{"formula": "alpha-Al2O3", "sg": "R-3c", "case": "Pd on Al's site, charge 0, spin 1/2, about C1 symmetry, nucleus: O with 3 Al at 1.87 to 2.02 Å and 1 Pd at 2.01 Å, 2.01 Å from the atom with the most spin, mean of 3 alike", "xc": "DD-PBE0 on HSE06 geometries", "¹⁷O Fermi contact term [MHz]": -17.2, "uniaxial hyperfine constant b of the oxygen-17 nucleus (A∥ = a + 2b) [MHz]": -4.54, "quadrupolar coupling constant χ of oxygen-17 [MHz]": -4.28, "spin density integrated over the atom's Voronoi cell [electrons]": 0.020}